- InGaZnO₄ (amorphous, quench rate = 3 K/ps), In atom (neighbours O at 2.07, 2.09, 2.10, 2.10 and 2.24 Å; nearest metal Zn at 3.10 Å), pristine structure from quench run 2: r2SCAN ΔSCF (remark: not checked against measurements; a learned potential made the glass) In 3d XPS binding energy shift vs. the mean over In atoms in the defect-free film -0.08 eV
- amorphous In-Ga-Zn oxide (In:Ga:Zn = 2:1:1), In atom (with a share of the trapped electrons; neighbours O at 2.12, 2.12, 2.13 and 2.58 Å; nearest metal In at 2.73 Å; 4.97 Å from the defect) at interstitial H (charge -1; as a hydroxyl; nearest metals In at 2.7 Å, In at 2.8 Å, In at 2.9 Å, Ga at 2.9 Å and Ga at 2.9 Å): LAK ΔSCF on r2SCAN geometries (remark: not checked against measurements; a learned potential made the glass; metals trap two of the electrons, and in HSE06 such forms are almost never as stable as charge +1; includes a lasting rearrangement of the glass; without the cell's charged background, about 0.2 eV higher per unit of positive charge) In 3d XPS binding energy shift vs. the mean over In atoms in the defect-free film -0.41 eV
- non-crystalline In₂O₃, In atom (with a share of the trapped electrons; neighbours O at 2.15, 2.17, 2.51 and 2.52 Å; nearest metal In at 3.09 Å; 1.71 Å from the defect) at an O vacancy (charge 0; the missing O was bonded to 3 In; nearest metals In at 1.7 Å, In at 2.1 Å, In at 2.3 Å, In at 3.3 Å and In at 4.0 Å): r2SCAN ΔSCF (remark: not checked against measurements; a learned potential made the glass; the structure isn't a minimum in HSE06; it may ionize in a larger cell) In 3d XPS binding energy shift vs. the mean over In atoms in the defect-free film -0.37 eV
- amorphous indium gallium zinc oxide with an atomic ratio of In:Ga:Zn = 4:2:3, In atom (with a share of the trapped electrons; neighbours O at 2.17, 2.25, 2.28 and 2.53 Å; nearest metal In at 3.10 Å; 3.25 Å from the defect) at an O vacancy (charge 0; the missing O was bonded to 2 In and 2 Zn; nearest metals In at 2.1 Å, Zn at 2.1 Å, Zn at 2.6 Å, In at 3.2 Å and In at 3.5 Å): r2SCAN ΔSCF (remark: not checked against measurements; a learned potential made the glass; it may ionize in a larger cell; includes a lasting rearrangement of the glass) In 3d XPS binding energy shift vs. the mean over In atoms in the defect-free film -0.28 eV
- amorphous indium gallium zinc oxide with an atomic ratio of In:Ga:Zn = 10:1:1, In atom (neighbours O at 2.04, 2.05, 2.10, 2.24 and 2.32 Å; nearest metal In at 3.06 Å; 2.05 Å from the defect) at an O vacancy (charge +2; the missing O was bonded to 2 In and 1 Ga; nearest metals In at 2.0 Å, In at 2.2 Å, Ga at 2.3 Å, In at 3.6 Å and Zn at 3.8 Å): LAK ΔSCF on r2SCAN geometries (remark: not checked against measurements; a learned potential made the glass; includes a lasting rearrangement of the glass; without the cell's charged background, about 0.2 eV higher per unit of positive charge) In 3d XPS binding energy shift vs. the mean over In atoms in the defect-free film 0.16 eV
- non-crystalline In-Ga oxide of metal composition In:Ga = 3:1, nearest metal to an H on metal at an O vacancy holding one H (charge +1): HSE06 ΔSCF on r2SCAN geometries (remark: not checked against measurements; a learned potential made the glass; without the cell's charged background, about 0.2 eV higher per unit of positive charge; some sites include a lasting rearrangement of the glass) mean shift in In 3d core-electron binding energy (ΔCEBE) across 5 sites where the atom is indium, measured from that element's average in the defect-free film 0.25 eV, lower end of the range of In 3d binding-energy shifts ΔEb at 5 In sites (zero at the In mean of the film without defects) 0.13 eV, In 3d core-level binding energy shift relative to the In average in the defect-free film (maximum over 5 sites where the atom is In) 0.39 eV
- amorphous indium gallium zinc oxide with an atomic ratio of In:Ga:Zn = 4:1:1, In atom (neighbours O at 2.10, 2.11, 2.13, 2.16 and 2.19 Å; nearest metal Zn at 3.06 Å; 2.42 Å from the defect) at an O vacancy (charge +2; the missing O was bonded to 3 In and 1 Zn; nearest metals In at 2.4 Å, In at 2.6 Å, Zn at 2.6 Å, In at 2.7 Å and In at 3.3 Å): LAK ΔSCF on r2SCAN geometries (remark: not checked against measurements; a learned potential made the glass; without the cell's charged background, about 0.2 eV higher per unit of positive charge) In 3d XPS binding energy shift vs. the mean over In atoms in the defect-free film 0.63 eV